Calculated properties

Formula	Symmetry	Theory	Result
monoclinic CoZr2Si	P21/m	r2SCAN meta-GGA	formation energy -0.61 eV per atom
tetragonal Ir3WV2	P4/mmm	r2SCAN meta-GGA	states at the Fermi level 0.85 per eV per atom
monoclinic NaBC6H3F5	P21	r2SCAN+rVV10	electron effective mass 0.73 electron masses
orthorhombic AlGa5Rh6	Immm	r2SCAN meta-GGA	states at the Fermi level 0.31 per eV per atom
orthorhombic InZn2MgSr	Imm2	r2SCAN meta-GGA	states at the Fermi level 0.47 per eV per atom
HfZr3Fe4	P4/mmm	r2SCAN meta-GGA	log moment slope with log volume 3.61; hydrostatic bulk modulus 130 GPa
monoclinic MoWCa2O6	P21/c	r2SCAN+U	bulk over shear modulus 2.27; longitudinal sound speed 6.67 km/s; transverse sound speed 3.51 km/s; mean sound speed 3.93 km/s; Debye temperature 509 K; minimum lattice thermal conductivity 1.4 W/(m K)
triclinic PbMo2O11Se2	P-1	r2SCAN+rVV10	elastic constant (C24) -24.2 GPa; elastic constant (C25) -0.2 GPa; elastic constant (C26) 16.3 GPa; elastic constant (C34) -7.9 GPa; elastic constant (C35) 14.2 GPa; elastic constant (C36) 10.9 GPa